TaCu₃ in P6̄m2; r2SCAN; elastic constant C13: 108.1 GPa; elastic constant C33: 257.2 GPa; elastic constant C44: 51.20 GPa; Poisson's ratio (Hill average): 0.387; longitudinal speed of sound in a polycrystal: 4.241 km/s; transverse speed of sound in a polycrystal: 1.821 km/s
Ba5Hf4Se13 in I4/mmm; HSE06; calculated band gap: 0.8 eV
Sb4TeSe3I4 in P3m1; r2SCAN+D3(BJ); volume: 34 Å³ per atom
Li2SnGeSe4 in Cm; PBE0; calculated band gap: 2.7 eV
Sr₂Sn in Pnma; r2SCAN; calculated smallest direct gap: 0.514 eV
AlTi₄W₅ in P4/mmm; PBEsol (remark: without LO-TO splitting); top optical phonon: 352 cm⁻¹
BaFeIrO₆ in P312, at 1.5 gigapascals; r2SCAN-L (remark: doubtful); volume: 14 Å³ per atom
La₂Y₂PtCu₃ in Cm; MACE-MPA-0 (machine-learned potential); bulk modulus: 53 GPa